First-principles data

Calculations on a bismuth atom occupying an arsenic lattice site (site 2 of 2) in rhombohedral Ga7P3As4 (R3) (1 in 8) with r2SCAN+D4 (remark: doubtful: it includes the strain energy of another functional's geometry) yield an energy of substitution of 1.5 eV. With HSE06+D3(BJ), we obtain for a tellurium atom occupying a sulfur lattice site (site 2 of 8) in trigonal MoVSn2S8 (P3m1) (1 in 32) an energy of substitution of 1.4 eV. Calculations on Se substituting for In in Bi2Te3-type In2Te3 (R-3m) (1 in 14) with r2SCAN+rVV10 yield an energy of substitution of 1.3 eV. Calculations on Cl substituting for C in Ti2W4CN5 (P3m1) (1 in 4) with r2SCAN (remark: doubtful: the cell may not be fully relaxed) yield an energy of substitution of 2.1 eV. With HSE06, we obtain for a phosphorus atom occupying an oxygen lattice site (site 3 of 4) in monoclinic CaZrTi2O7 (C2) (1 in 21) an energy of substitution of 6.1 eV. Calculations on Pb substituting for In in InAl5N5As (P3m1) (1 in 4) with HSE06 yield an energy of substitution of 1.2 eV. Calculations on a hafnium atom occupying a scandium lattice site in tetragonal Sc4RuIr3 (I4/mmm) (1 in 16) with HSE06 yield an energy of substitution of -0.4 eV. Calculations on Cd substituting for Al (next to 4 Sb) in In4Al3As2Sb5 (Cm) (1 in 9) with HSE06 yield an energy of substitution of 0.9 eV. With MACE-MPA-0 (machine-learned potential), we obtain for an aluminum atom occupying a silicon lattice site (site 3 of 3) in orthorhombic Y2Ir3GaSi4 (C222) (1 in 12) an energy of substitution of 0.2 eV. With LDA, we obtain for an iron atom occupying a zirconium lattice site in CdI2-type zirconium(IV) telluride (1 in 9) (remark: doubtful: it includes the strain energy of another functional's geometry) an energy of substitution of 4.1 eV. With r2SCAN+rVV10, we obtain for a phosphorus atom occupying a selenium lattice site (next to 1 Pb and 5 Sn) in orthorhombic PbSn3Se4 (Cmmm) (1 in 16) (remark: doubtful: it includes the strain energy of another functional's geometry) an energy of substitution of 1.1 eV. With PET-OMat-S (machine-learned potential), we obtain for a tantalum atom occupying a hafnium lattice site (site 2 of 3) in trigonal Hf3S4Te2 (P3m1) (1 in 12) (remark: doubtful: it includes the strain energy of another functional's geometry) an energy of substitution of 2.3 eV. Calculations on Se substituting for S (2-fold site) in NaH2S2O4 (C2) (1 in 8) with r2SCAN (remark: doubtful: the cell isn't fully relaxed) yield an energy of substitution of 0.2 eV. Calculations on a nickel atom occupying an iridium lattice site (site 1 of 3) in orthorhombic Ca2Ir4InGe3 (C222) (1 in 12) with r2SCAN+rVV10 yield an energy of substitution of 0.6 eV. With HSE06, we obtain for a lithium atom occupying a mercury lattice site in rhombohedral Cd3HgS2Se2 (R3m) (1 in 4) an energy of substitution of -0.5 eV. Calculations on N substituting for O (site 1 of 3) in CaRuBi2O8 (P2/m) (1 in 16) with OFR2 (remark: doubtful: it includes the strain energy of another functional's geometry) yield an energy of substitution of 4.0 eV.